Calculated properties

* Tl4CdZn5Te8 (space group C2): r²SCAN enthalpy of formation -0.46 eV atom⁻¹
* VNiO2 (space group #11): r²SCAN mean atomic volume 10.8 A^3/atom
* ordered TlHg0.5Cd0.5O2(210) slab (space group #123): r²SCAN (remark: perhaps lowered by a distortion) surface energy per unit area 0.05 J m⁻²
* WSi(11-20) slab (space group #187): r²SCAN surface energy per unit area 2.59 J m⁻²
* SrClF3 (space group #187): PBE0 (remark: without LO-TO splitting) highest-frequency Γ mode without LO–TO splitting 497 1/cm
* rhombohedral SnTe(11-20) slab: r²SCAN+rVV10 surface energy per unit area 0.43 J m⁻²
* GaTi2C MAX phase(0001) slab: r²SCAN surface energy per unit area 2.27 J m⁻²
* Ca2Sc3N4 (space group R-3m): PBEsol magnetization M 0.00 Bohr magnetons per atom
* orthorhombic ZnSiN2 (space group #33): fully quasi-harmonic phonons in HSE06 (with r²SCAN's k-mesh correction) full-QHA orientation-averaged linear expansion coefficient αL at 300 K with the HSE06 hybrid functional 4.1 ppm/°C
* Pb3Sb4O9 (space group #146): r²SCAN enthalpy of formation -1.32 eV atom⁻¹
* Zn5Ir (space group #156): PBEsol mean atomic volume 13.9 A^3/atom
* ordered Ba1.5Sr0.5ScTaO6(11-1) slab (space group #11): r²SCAN surface energy per unit area 1.29 J m⁻²
* Hf2TiWAl3 (space group P6mm): r²SCAN density ρ 9.30 g/cm³, atomization energy per atom 5.55 eV atom⁻¹, electronic DOS g(EF) 0.47 per eV per atom
* ZnMgLi5As3 (space group #156): DD-RSH-CAM with spin-orbit coupling calculated energy gap 1.58 eV
* SnBi2S4 (space group #62), gap: HSE06, wavelength: 365, period: 100, width: 30, height: 150: r²SCAN with the gap of HSE06, with independent particles index of refraction of the film at 365 nm 4.10, imaginary refractive index k of the film at 365 nm 2.47
* ScB2C2 (space group #127), spin-orbit: if heavy: anisotropic Eliashberg theory in r²SCAN anisotropic Migdal–Eliashberg critical temperature Tc (r²SCAN, SOC-corrected where applicable) 1.3 K